monoclinic HfO2 (space group P21/c), interstitial Ta, net spin 0 μB at charge +1 and 1 μB at charge 0; HISS (remark: a lower electronic state was found; the host also self-traps holes; such values missed their lab check); Eem for hole capture at q = 0 (vertical, if radiative) 4.43 eV
beta-silicon nitride (space group P6₃/m), substitutional Mn on the Si site, net spin 4 μB at charge -1 and 5 μB at charge -2; DD-r2SCAN (remark: such values missed their lab check); vertical photoluminescence energy for electron capture at charge -1 2.86 eV; Franck-Condon photoionization energy for electron release from charge -2 4.56 eV; Eem for hole capture at q = -2 (vertical, if radiative) 2.39 eV; vertical optical ionization energy, hole to the valence band, initial charge state -1 4.10 eV